Computed values

Calculations on orthorhombic ZrHf3O8 (C222) (+1% (010) biaxial strain) with GGA-PBEsol yield a volume of 14.0 Å³ per atom. With GGA-PBEsol, we obtain for monoclinic TiTa4VC4 (C2/m) (+2% (001) biaxial strain) a longest distance from Ti to its first shell of neighbours of 2.197 Å and a strain normal to the (001) plane of -1.172 %. Calculations on Fe2Co3Ni3 (P4mm) (-3% biaxial strain in the (001) plane) with GGA-PBEsol yield a volume of 10.3 Å³ per atom. Calculations on MgMn2Se4 (Fd-3m) with LDA yield an energy of formation of -0.48 eV per atom. With PBE+D4, we obtain for ferroelectric NaNO2 (-3.6% (100) biaxial strain) an energy relative to the unstrained cell of 7.454 meV/atom and a mean in-plane stress, positive in tension of -2.611 GPa. With r²SCAN, we obtain for tetragonal Tl6VO5 (I4mm) a net moment of 0.00 μB per atom. With PW91, we obtain for CdZn (P-6m2) a density of states within about 0.2 eV of the Fermi level of 0.269 states/eV per atom and a mean Fermi velocity of 12.29 10⁵ m/s. Calculations on cubic TaCu (Pm-3m) with GGA-PBEsol yield a mean Fermi velocity of 3.763 10⁵ m/s.